Computed values

formula; symmetry; case; method; remark; result
IrNiSi (110); F-43m; 15.4 Å slab; BLYP; doubtful: it includes the strain energy of another functional's geometry; surface energy σ 1.38 J/m²
TaRh5Ga4 (110); P4/mmm; 8.3 Å slab; DFT (PBEsol); -; workfunction 4.81 eV
KTlO2 (11-20); R-3m; 6.9 Å slab; DFT (PBEsol); -; ionization energy 4.77 eV
Ca2Y2Au3; R-3m; neutral vacant yttrium site, 28 atoms/cell; r2SCAN meta-GGA; -; "avg. 1NN radial relaxation around the defect (+ outward, − inward) 0.233 Å; max. displacement of host atoms 0.326 Å"
Mg3HfNi8; Cm; neutral Ni vacancy (site 1 of 4), 36-atom cell; r2SCAN meta-GGA; -; N(E) within ~0.4 eV of E_F 0.836 states/eV per atom
LaPdZn2Si; Imm2; (100) surface, 8.5 Å film; rev-vdW-DF2; -; workfunction 3.68 eV
ordered Ta1.25Nb0.75C; Cm; neutral vacant carbon site (next to 3 Nb and 3 Ta), supercell size: 36 atoms, reference: pure elements; r²SCAN+D3(BJ)-ATM; -; formation energy E_f 3.32 eV
Ti5Ta; P2/m; -; HSE06 hybrid DFT; -; theoretical band-gap energy 0.00 eV